Simulation summary

[LDA] Ti2N(001) slab [I41/amd, #141], 4.4 Å slab: work function = 3.57 eV
[r²SCAN+D3(BJ)] ordered GaSe0.75S0.25 [Cm, #8], two-dimensional structure, 1L: energy of cleavage = 0.26 J/m2
[GGA-PBEsol] beta-Si3N4, point defect Al_Si, 1-in-12 replacement: substitutional energy = 1.52 eV
[GGA-PBE] ordered Cs0.5Na0.5F(11-20) slab [R-3m, #166], 5.7 Å slab: VBM depth below vacuum = 5.08 eV
[GGA-PBE] ordered Sb2Se1.5Te1.5 [P-1, #2], point defect Bi_Se (3-fold site), 1-in-9 replacement: cell parameter a = 4.214 angstrom, lattice parameter b = 7.282 angstrom, c lattice constant = 10.76 angstrom, doped-site bond distance d_avg, averaged over the 3 nearest neighbours = 3.041 angstrom, relative variation of the volume per atom = 0.258 %
[LDA] TaMo3S6Te2 [P-6m2, #187], neutral point defect Ta_Mo (next to 6 Te), supercell of 36 atoms (remark: doubtful): density of states N(E) averaged over approximately EF ± 0.4 eV = 0.313 states/eV per atom
[GGA-PBE] rock-salt ScAs [Fm-3m, #225], neutral point defect V_Sc, Sc-rich limit, 32-atom supercell: formation enthalpy = 5.06 eV
[GGA-PBEsol] InBP2 [P3m1], (11-20) surface, 7.2 Å film: average distance from each atom to its closest neighbor = 2.086 angstrom, film thickness t from the outermost nuclear positions = 6.344 angstrom, shortest nearest-neighbor distance = 1.903 angstrom
[GGA-PBE] zinc-blende Si0.5Ge0.5, neutral point defect Ge_i, Ge-rich limit, 54-atom supercell: formation enthalpy = 3.29 eV
[r²SCAN] cubic perovskite KZnF3 [Pm-3m], Ag substituting for Zn, 1 in 8: total magnetic moment per cell = 1 μ_B, maximum site-projected spin moment = 0.499 μ_B
[GGA-PBEsol] Cu2Sb-type MnAlGe(001) slab, 5.8 Å slab: specific surface energy = 1.43 J/m2
[GFN1-xTB (tight binding)] ordered Sn0.1Si0.4Ge0.5 [I-4, #82]: C44 = 44.79 GPa, Poisson's ratio (Hill) = 0.294, empirically estimated Vickers hardness = 5.498 GPa
[r²SCAN] InGaAlP3(010) slab [Imm2, #44], 5.9 Å slab: specific surface energy = 0.93 J/m2
[PET-MAD-S 1.6+D3(BJ) (machine-learned potential)] InSbSeTe2 [R3m, #160] (remark: without LO-TO splitting): maximum zone-center phonon frequency (no LO-TO splitting) = 188 1/cm
[LDA] HfWTi2O8 [Pm, #6], point defect Sc_Ti (site 1 of 2), 1-in-8 replacement (remark: doubtful: it includes the strain energy of another functional's geometry): substitutional energy = -1.04 eV
[GGA-PBE] polar orthorhombic ZrO2(100) slab, 5.3 Å slab: specific surface energy = 1.00 J/m2; vs observed: ZrO2 (monoclinic, P21/c): mean surface energy = 2.9 J/m² (surface enthalpy, hydrated surface, averaged over facets, calorimetry on nanoparticles)